First-principles data

At the PBEsol on HSE06 geometries level, a complex of a tungsten dopant on a hafnium site and an interstitial hydrogen atom in monoclinic hafnium(IV) oxide in P2_1/c (charge -1, spin 1, about C1 symmetry, nucleus: O with 2 Hf at 2.04 to 2.06 Å and 1 W at 2.18 Å, 2.18 Å from the atom with the most spin) (remark: the sign means little, as η is near 1) shows a ¹⁷O quadrupole coupling constant of 1.51 MHz.
According to ωB97M-V//ωB97X-D3(BJ), gas-phase protolytic ligand exchange between Zn(C2H5)2 and (CH3)3CNH2 forming Zn((CH3)3CNH)(C2H5) and C2H6 (remark: this method missed its lab check on activation energies) has a ΔH‡(298 K) relative to separated reactants on the singlet surface of 91.0 kJ/mol.